RPBE//r2SCAN+rVV10 run on clean (0001) facet of Ru, reaction SiMe2(NMe2)2 → C6H17N2Si* + H* (by C-H scission; SiMe2(NMe2)2 = bis(dimethylamino)dimethylsilane), cell footprint 1.01 nm² (remark: not checked against measurements) finished: reaction energy to the adsorbed products relative to the separated reactants (annealed surface) = 0.52 eV